formula	space group	system	theory	remark	result	experiment
Ga2Pt2Dy	P4/nmm, No. 129	-	r2SCAN, Reuss's bound at 300 K	-	bulk modulus (Reuss bound) at 300 K calculated with r²SCAN 138.2 GPa	-
NaTlMg2F6	R3	-	r²SCAN	-	static dielectric constant κ 13	-
SnZnF6	R-3, No. 148	-	r2SCAN, of the electrons alone, at long wavelengths	-	optical index n 1.501; birefringence 0.012	-
InTlLi	P4mm, No. 99	-	r²SCAN	-	atomic volume 23 Å³/atom	-
VTiH3	P4/nmm, No. 129	-	r²SCAN	-	highest Γ-point phonon frequency without LO–TO splitting 1398 1/cm; lowest optical phonon frequency 170 1/cm; vibrational frequency of hydrogen moving in phase with its own copies 1272 1/cm	-
AgNiSr4	Pmc2_1, No. 26	-	r²SCAN	-	ΔE_f -0.1 eV per atom	-
Cu3Ge4As7	C2, No. 5	-	PBEsol, quasi-harmonic to first order	-	mean linear thermal expansivity at 300 K calculated with the PBEsol functional 6.0 ppm/K; average α_L (PBEsol, 300–1000 K) 6.7 ppm/K; PBEsol Grüneisen parameter γ at 300 K 0.73; α_V B_T (300 K, PBEsol) 1.33 MPa/K	-
Ni3N	P6_322, No. 182	element: Ni	r2SCAN, with a core hole	-	mean Ni 2p3/2 BE (with core hole) 852.44 eV; range of Ni 2p3/2 core-level binding energies across sites 0.00 eV	-
NaBa2Cu3As3	P-62m	wavelength: 1550, thickness: 10	r2SCAN, from the optical spectrum	-	plasma frequency ω_p of the free electrons 3.00 eV	-
TlSbS2	R-3m	-	HSE	-	ΔE_f -0.3 eV per atom	-
Mn2AuZn	Fm-3m	-	r²SCAN	-	crystallographic density D_x 9.99 g/cm³; E_compound − E_competing phases 69 meV per atom; crystal binding energy relative to isolated atoms 3.04 eV per atom; Fermi-level density of states 0.52 per eV per atom	-
LiYRh3Ir	R3m	-	r²SCAN	-	atomic volume 17 Å³/atom	-
Nb3O4N2Br	Pmm2, No. 25	-	r2SCAN+rVV10	-	ΔE_f -1.9 eV per atom	-
TiMgHo2O6	P2_1, No. 4	-	r²SCAN	4f moments left out	magnetic moment 0.0 μ_B/atom	-
TiZrO4	Pca2_1, No. 29	-	r2SCAN, of the electrons alone, at long wavelengths	-	optical index n 2.370; birefringence 0.173	TiZrO4 (Pbcn): refractive index = 2.2 (film, at 500 nm)
NaPd3Sb2	P6mm	-	r²SCAN	-	magnetic moment 0.0 μ_B/atom	-
Ni3Zr3Sb4	I-43d, No. 220	-	r2SCAN+rVV10	-	ΔE_f -0.7 eV per atom	-
KRbCs2Cl4	P4/mmm, No. 123	-	r2SCAN+rVV10	-	magnetic moment 0.0 μ_B/atom	-
MoTa3C4	R-3m, No. 166	-	r²SCAN	-	magnetic moment 0.0 μ_B/atom	-
Hf3Tc3GaGe2	P-62m	-	r²SCAN	-	magnetic moment 0.0 μ_B/atom	-
Pt2YCaP2	P-6m2, No. 187	-	r2SCAN+rVV10, from the optical spectrum	-	plasma frequency ω_p of the free electrons 4.48 eV	-
Pt3Hg2Tl	P6/mmm	-	GGA-PBEsol	-	calculated electronic band gap 0.0 eV	-
CuHgSi3As5	P1	-	LAK	-	calculated E_g,dir − E_g (LAK) 0.08 eV	-
Zr2Te5S	Pm, No. 6	-	r2SCAN+D4	-	crystallographic density D_x 6.04 g/cm³; E_compound − E_competing phases 53 meV per atom; Fermi-level density of states 0.17 per eV per atom	-